GeCrTe3, vanadium at the chromium position in a sheet, 25% V; DFT-PBE; E_vac − E_CBM 4.9 eV
YSc2AlN4 in R3m, No. 160; PET-MAD-S 1.6 (machine-learned potential); shear modulus (VRH average) 134.8 GPa; E_VRH 327.4 GPa; second-order elastic constant C11 373.0 GPa; second-order elastic constant C12 116.4 GPa; second-order elastic constant C13 78.87 GPa; second-order elastic constant C33 425.7 GPa
α-tin monoxide in P4/nmm, No. 129, free-standing 2D crystal, 3 layers; PBE+D3(BJ); cleavage energy E_cl 0.6 J/m^2
Si3C2Ge in C2, No. 5, (100) surface, 14.9 Å film; DFT-PBE; E_vac − E_CBM 4.9 eV
MgZnO2 in R-3m, No. 166, neutral Mg_Zn, 28-atom cell; PBE0@PBE; calculated largest gap near E_F 5.364 eV; calculated E_gap (HOMO-LUMO) 5.364 eV [experimental value: Mg0.5Zn0.5O (alloy): band gap 4.5 eV (film)]
Si2GeN4 in P21/m, No. 11, (010) surface, 7.4 Å film; revPBE+D3(BJ); E_vac − E_CBM 4.5 eV
NaSbSeTe in Pmn21, No. 31, neutral V_Na, 32-atom cell, from the pure elements; PET-OMAD-S+D3(BJ) (machine-learned potential); E_form 2.8 eV
ZrCuSiP in P4/nmm, No. 129, (100) surface, 5.3 Å film; DFT-r2SCAN; electron work function 4.7 eV
ScInN2 in Pmn21, C substituting for N (next to 1 In and 3 Sc), 1 in 16; r2SCAN+D3(BJ)-ATM; total spin magnetic moment of the cell 1 μB; highest spin magnetic moment among all atomic sites 0.511 μB
Ti2Co2NiSi4 in P3m1, No. 156; DFT-PBEsol; K_0 167 GPa
Pb3STe2 in I4/mmm, No. 139, neutral V_Pb (next to 4 S and 2 Te), 30-atom cell; DFT-PBEsol; average nearest-neighbor outward relaxation at the defect site 0.179 Å; maximum host-atom displacement 0.292 Å
ZrOs2 in P63/mmc, No. 194, (10-10) surface, 9.0 Å film; DFT-PBEsol; electron work function 4.1 eV
D023 zirconium trialuminide, (100) surface, 8.0 Å film; DFT-r2SCAN; electron work function 4.3 eV [experimental value: ZrAl3 (phase not stated): work function 3.31 eV (1400 K, approximate)]
SnPb2SiO8 in P2; DFT-PBE; formation energy per atom -1.4 eV/atom
titanium nitride (TiN) in I4/mmm, No. 139, Sn_Ti, under +2.25% of biaxial strain in the (001) plane, 1 in 16; DFT-PBE; DOS within ~0.4 eV of E_F 0.407 states/eV per atom
wurtzite aluminum phosphide, neutral P_i, 36-atom cell; DFT-PBE (remark: doubtful); total spin magnetic moment of the cell 0.499 μB; highest spin magnetic moment among all atomic sites 0.069 μB
InGaN2 in P3m1, No. 156, (11-20) surface, 8.4 Å film; DFT-PBEsol; E_vac − E_CBM 4.7 eV
Ag6InSn in P4/mmm, No. 123, Hg_In, 1 in 4; r2SCAN+SOC; DOS within ~0.4 eV of E_F 0.293 states/eV per atom
Mo2Ga5 in P4/mbm, No. 127; DFT-PBEsol; DOS within ~0.4 eV of E_F 0.494 states/eV per atom
Ta2NbCo8Al in C2/m, No. 12; DFT-r2SCAN; calculated bandgap energy 0.0 eV
hcp gold, Ag_Au, 1 in 36; DFT-PBE (remark: doubtful); DOS within ~0.4 eV of E_F 0.279 states/eV per atom
niobium (Nb) in Im-3m, No. 229, (311) surface, 5.5 Å film; PW91; DOS within ~0.2 eV of E_F 1.457 states/eV per atom
Pb3S2Se in P-3m1, No. 164, neutral V_Se, 24-atom cell, from the pure elements; DFT-PBEsol; E_form 2.1 eV
Nb2Mn in P-3m1, No. 164, (0001) surface, 14.2 Å film; DFT (LDA) (remark: doubtful: it includes the strain energy of another functional's geometry); γ_surf 2.7 J/m^2